Within HSE, Al₂Ni₃Ca (P6/mmm, hexagonal) is found to have an average DOS within approximately ±0.4 eV of the Fermi level of 0.273 states/eV per atom.

Au₃Pt₂Ba (P6/mmm, hexagonal) was studied in r²SCAN, where its average DOS within approximately ±0.4 eV of the Fermi level equals 0.401 states/eV per atom.